a-Al<sub>2</sub>O<sub>3</sub> between two TaN(001) contacts (4.8 extra O/nm²), La on Ta's site (0.8 Å outside the electrode's outer plane; nearest its centre are La at 0.0 Å, O at 2.4 Å and N at 2.5 Å) in a stack / PBEsol on r2SCAN geometries (remark: atoms' shifts narrowly missed their lab check; one small model of the interface; the stack has a lower, rebuilt form; includes a wider rearrangement of the stack; atoms move off their sites) / initial-state Al 2p binding-energy shift caused by the defect (one atom 3.4 Å from the defect's centre, the 3rd highest in value of 3 sorts there) -0.55 eV / initial-state Al 2p binding-energy shift caused by the defect (one atom 3.4 Å from the defect's centre, the 2nd highest in value of 3 sorts there) -0.29 eV / initial-state Al 2p binding-energy shift caused by the defect (one atom 3.4 Å from the defect's centre, the highest in value of 3 sorts there) 0.08 eV / initial-state Ta 4f binding-energy shift caused by the defect (one atom 3.4 Å from the defect's centre) -0.09 eV
amorphous Al<sub>2</sub>O<sub>3</sub> layer between (110)-oriented molybdenum electrodes with an additional 6.2 oxygen atoms per square nanometre, interstitial B (1.2 Å outside the electrode's outer plane; nearest its centre are B at 0.0 Å, O at 1.4 Å and Mo at 2.2 Å) in a stack / PBEsol on r2SCAN geometries (remark: atoms' shifts narrowly missed their lab check; one small model of the interface; the stack has a lower, rebuilt form; includes a wider rearrangement of the stack; atoms move off their sites) / initial-state Al 2p binding-energy shift caused by the defect (one atom 3.5 Å from the defect's centre) -0.05 eV / initial-state Mo 3d binding-energy shift caused by the defect (one atom 3.5 Å from the defect's centre) -0.09 eV
amorphous Al<sub>2</sub>O<sub>3</sub> sandwiched between TiN(001) electrodes, N on O's site (2.1 Å into the amorphous Al2O3 from the electrode's outer plane; nearest its centre are N at 0.0 Å, Al at 1.8 Å and Al at 1.9 Å) in a stack / PBEsol on r2SCAN geometries (remark: atoms' shifts narrowly missed their lab check; one small model of the interface; the stack has a lower, rebuilt form) / initial-state Al 2p binding-energy shift caused by the defect (one atom 1.8 Å from the defect's centre) -0.80 eV / initial-state Al 2p binding-energy shift caused by the defect (one atom 1.9 Å from the defect's centre, the lower in value of 2 sorts there) -0.59 eV / initial-state Al 2p binding-energy shift caused by the defect (one atom 1.9 Å from the defect's centre, the higher in value of 2 sorts there) -0.50 eV / initial-state Ti 2p binding-energy shift caused by the defect (one atom 2.1 Å from the defect's centre) 0.13 eV / initial-state O 1s binding-energy shift caused by the defect (one atom 2.6 Å from the defect's centre) -0.39 eV / initial-state O 1s binding-energy shift caused by the defect (mean over 3 atoms 2.8 Å from the defect's centre) -0.21 eV